First-principles data

We ran HSE06 on HfTiCu4In2 (P4/mmm) and found that its V/N is 15.7 A^3/atom.

We ran HSE06 on monoclinic Ca2ZnO3 (C2/m) and found that its V/N is 12.4 A^3/atom.